Calculated properties

Calculations on CdI2-type PdTe2 with r2SCAN+rVV10 (remark: doubtful) yield a mean Fermi velocity of 6.377 10⁵ m/s. Calculations on Pb2GeSn (Pmm2, no. 25) with PET-MAD-S 1.6 (machine-learned potential) yield a lowest optical phonon at the zone centre (negative if imaginary) of 21.66 cm⁻¹. With PET-MAD-S 1.6 (machine-learned potential), we obtain for SrLi4Se2I2 (P4/mmm, no. 123) a volume of 28.3 Å³/atom. With DFT-LDA, we obtain for Ti2HfBa3O9 (Pmm2, no. 25) (uniaxially strained by +1.6% along [010]) a calculated smallest direct gap of 2.380 eV.